Crystal & Space group & Theory & Longitudinal sound velocity vl (polycrystalline average) [km/s] & Transverse elastic wave velocity vt of the polycrystalline material [km/s] & Debye temperature (TD) derived from the elastic tensor [K] \\
\hline
SbI2Cl7 & P-1 & optB86b-vdW, from the elastic constants & 2.07 & 1.11 & 110 \\
protactinium osmium boride PaOs3B & Pm-3m, no. 221 & r2SCAN, from the elastic constants & 5.15 & 2.83 & 380 \\